Formula  Symmetry  Case  Functional  Remark  Result
MgY2AlN  P4/mmm, #123  neutral yttrium monovacancy (V_{Y}), 30 atoms per supercell, pure elements as reference  r²SCAN  -  formation energy 3.88 eV
KNaTlPO4  I-4, #82  -  SevenNet-l3i5 (machine-learned potential)  doubtful: the cell and its end members may not have kept one structure  energy of mixing from Na2TlPO4 and K2TlPO4 in the I-42m structure -6.938 meV/atom
orthorhombic SiS2  Ibam  -  r2SCAN+rVV10  -  calculated widest gap near the Fermi level 3.090 eV; calculated gap between filled and empty levels 3.090 eV
Co3Ni5Cu2  P3m1, #156  aluminum at the nickel position (Al_{Ni}) (site 5 of 5), x_Al = 20%  LDA  -  density of states within about 0.4 eV of the Fermi level 1.139 states/eV per atom; spin polarisation near the Fermi level -57.63 %; largest spin moment on one atom 1.659 μB